First-principles data

Within DFT-HSE06, the lithium–vacancy complex (Li<sub>Ga</sub>–V<sub>N</sub>) in wurtzite GaN in P6<sub>3</sub>mc, No. 186 (charge 0, spin 1/2, about Cs symmetry, nucleus: Ga with 4 N at 1.93 to 1.98 Å, 3.09 Å from the atom with the most spin, mean of 2 alike) (remark: this charge is never the stable one; rough, as it's sensitive to the k-mesh; the isotropic part lacks core polarization) is found to have an isotropic ⁶⁹Ga hyperfine coupling a of 28.2 MHz and an axial ⁶⁹Ga hyperfine coupling b (A∥ = a + 2b) of 2.17 MHz. The calcium–magnesium complex (Ca<sub>Al</sub>–Mg<sub>Al</sub>) in 2H-AlN (most favourable atomic arrangement for each defect charge) was studied in DFT-HSE06 (remark: the spin is unsure; not checked against measurements), where its lowest principal value of the elastic dipole (positive if it expands the crystal) (charge +1, Fermi level at the valence band top) equals 20.7 eV, its middle principal value of the elastic dipole (positive if it expands the crystal) (charge +1, Fermi level at the valence band top) equals 22.4 eV and its highest principal value of the elastic dipole (positive if it expands the crystal) (charge +1, Fermi level at the valence band top) equals 24.3 eV. Within HSE06 ΔSCF on r2SCAN+rVV10 geometries, a Cl atom (bonded to Si) of intact adsorbed SiH2Cl2 on clean m-ZrO<sub>2</sub>(-111) (at a coverage of 0.75/nm²) (remark: its lab check passed, but had no case like this; at best metastable, as a reacted form is lower) is found to have a core-level Cl 2p3/2 binding energy (from the vacuum level of the adsorbate-free surface, calibrated to one measured line) of 203.34 eV. The yttrium–hydrogen complex (Y<sub>Hf</sub>–H<sub>i</sub>) in ordered Hf<sub>0.5</sub>Zr<sub>0.5</sub>O<sub>2</sub> in Pc, No. 7 (polar orthorhombic phase, Hf and Zr in alternate (001) planes, charge +1, spin 1/2, about C1 symmetry, nucleus: Hf with 7 O at 2.07 to 2.16 Å and 1 H at 2.42 Å, 3.22 Å from the atom with the most spin) was studied in DD-PBE0 on HSE06 geometries (remark: the isotropic part lacks core polarization), where its isotropic ¹⁷⁷Hf hyperfine coupling a equals -5.22 MHz and its axial ¹⁷⁷Hf hyperfine coupling b (A∥ = a + 2b) equals -0.16 MHz. Within DFT-HSE06, a nitrogen interstitial defect in cubic Sc<sub>2</sub>O<sub>3</sub> (Δμ<sub>i</sub> = 0 for all elements, relative to the elemental phases) (remark: a lower state may be missing; not checked against measurements) is found to have a formation energy with Fermi level in mid gap of 4.55 eV, a most stable charge with Fermi level in mid gap of 0.00 e, a formation energy with Fermi level at valence band top (charge +3) of -0.64 eV, a formation energy with Fermi level at valence band top (charge +2) of 0.25 eV, a formation energy with Fermi level at valence band top (charge +1) of 2.33 eV and a formation energy with Fermi level at valence band top (charge 0) of 4.55 eV. a regular O site near the HfO<sub>2</sub>/Si(001) interface (0.3 Å into the amorphous HfO2 from interface 1, the upper (001) face of Si against HfO2, total charge +1, reaction: H in a bond of the channel → H on the interface's O) was studied in HISS (remark: one path at one site in one model; more than one step, with one saddle converged; not checked against measurements), where its forward barrier equals 2.08 eV and its reverse barrier equals 1.41 eV. Si(111)-(2×2) adatom/rest-atom model + 2.0 HCl/nm² (adsorbed on the bare surface) (periodic surface cell, 1.53 nm² in area) was studied in r2SCAN+rVV10 (remark: a rebuilt layer, which a real surface needn't reach; this method missed its lab check on level shifts), where its highest occupied level of the slab's upper half (relative to vacuum) equals -5.40 eV and its lowest unoccupied level of the slab's upper half (relative to vacuum) equals -4.19 eV. Within DFT-r2SCAN, an O atom (bonded to 1 Ga and 2 Zn at 1.84 to 1.86 Å) in a-GaZnO (Ga:Zn = 1:2) (no defects, quench #6) (remark: such values missed their lab check; a learned potential made the glass) is found to have a quadrupole coupling C_Q of ¹⁷O of 3.38 MHz and a field-gradient asymmetry η of 0.78. An O atom (bonded to 3 In and 1 Zn; 3.65 Å from the defect) at interstitial H (charge +1; as a hydroxyl; nearest metals In at 2.6 Å, In at 2.6 Å, Ga at 2.6 Å, Ga at 2.7 Å and In at 3.0 Å) in amorphous mixed oxide of indium, gallium and zinc in the atomic proportions 3:2:1 was studied in LAK on r2SCAN geometries (remark: such values missed their lab check; a learned potential made the glass), where its quadrupole coupling C_Q of ¹⁷O equals -1.40 MHz. The fluorine–fluorine complex (F<sub>O</sub>–F<sub>i</sub>) in ZnGaInO<sub>4</sub> in P2/m, No. 10 (cation-ordered structure, O site coordinated by 2 Ga + 2 Zn, average distance 1.99 Å, total magnetic moment 2 μB for q = +2 and 1 μB for q = +1, metastable configuration for q = +1) was studied in HISS + one-dimensional multiphonon theory with HSE06 coupling (remark: such values missed their lab check badly, and real capture can be far faster), where its direct multiphonon capture cross-section at 300 K (hole capture at charge +1) equals 1.1e-19 cm². Within LAK on r2SCAN geometries, a Zn atom (bonded to 4 O; 2.15 Å from the defect) at an O vacancy holding one H (charge -1; as H on metal; the missing O was bonded to 4 Zn; nearest metals Zn at 1.8 Å, Zn at 1.9 Å, Zn at 2.1 Å, Zn at 2.1 Å and Ga at 3.5 Å) in amorphous mixed oxide of indium, gallium and zinc in the atomic proportions 5:1:6 (remark: such values missed their lab check; a learned potential made the glass; it may ionize in a larger cell; metals trap two of the electrons, and in HSE06 such forms are almost never as stable as charge +1) is found to have a quadrupole coupling C_Q of ⁶⁷Zn of 36.5 MHz. the reaction Al(CH<sub>3</sub>)<sub>3</sub>* → Al(CH<sub>3</sub>)<sub>2</sub>* + CH<sub>3</sub>* on Al/Ni-terminated NiAl(110) precovered with 3.2 PF<sub>3</sub> per nm² (slab area 0.94 × 10⁻¹⁴ cm² per cell) was studied in harmonic transition-state theory on rev-vdW-DF2 (remark: this method missed its lab check on clean surfaces' barriers), where its log10 of the backward rate constant in s⁻¹ (300 °C, per site at unit coverages) equals 7.5 and its log10 of the reaction probability per collision from the gas (300 °C, if the layer doesn't block it) equals -3.7.